First-principles data

third intermediate in the aqueous cleavage of the Ge-N bond of Ge(OH)3-NHGeH3 (a cluster model of germanium oxynitride) by H2O2 (keeping its O-O bond), 3 further explicit waters, etchant at 1 mol/L, associative path; at this point: adduct; B3LYP-D4/C-PCM; germanium–nitrogen separation along the bond to the leaving group 2.033 angstrom
fifth transition state in the aqueous cleavage of the Ge-N bond of GeF3-NHGe(OH)3 (a cluster model of the oxidised surface of a nitride of Ge) by OH⁻, 3 further explicit waters, etchant at 1 mol/L, associative path; at this point: Ge-N breaks; B3LYP-D4/C-PCM; germanium–nitrogen separation along the bond to the leaving group 3.081 angstrom; imaginary frequency magnitude 59 cm^-1